DFT results

r²SCAN predicts that an interstitial In atom in normal-density a-SiO$_2$ generated by bond switching (+3 charge state, Fermi level at the middle of the gap, averaged over supercells using the most stable site in each) (remark: not checked against measurements; the glass is a bond-switching model) has a solution energy referenced to bulk In of 7.18 eV and a solution energy referenced to the isolated In atom of 4.78 eV.

ωB97M-V//ωB97X-D3(BJ) predicts that the ScCl$_2$ + NCO⁺ product channel in the gas-phase dissociation of ScCl$_2$(NCO)⁺ (remark: not checked against measurements; unsure, as CCSD(T) disagrees) has a dissociation energy (T = 0 K) of 6.18 eV.